Simulation summary

[r2SCAN+rVV10] α-bismuth triselenide, N interstitial: Bader charge of the N atom in charge state +2 = -1.18 e, Bader charge of the N atom in charge state -1 = -1.27 e
[r2SCAN+rVV10] clean GaP(110) surface, neutral N atom on P's site, slab model with a 1.25 nm² lateral cell: top-layer N Bader charge = -1.54 e, q_Bader(N), second atomic layer = -1.54 e, Bader partial charge on nitrogen in the 3rd atomic layer = -1.52 e, QTAIM charge of the N atom in the fourth atomic layer = -1.52 e, Bader charge of N in the fifth subsurface layer = -1.52 e